UNi2 (P63/mmc): theory against experiment

Band gap: calculated: r2SCAN meta-GGA 0.00 eV; DFT (PBE) 0.00 eV; DFT (PBEsol) 0.00 eV | lab: 0 eV (hexagonal Laves, a metal, no gap)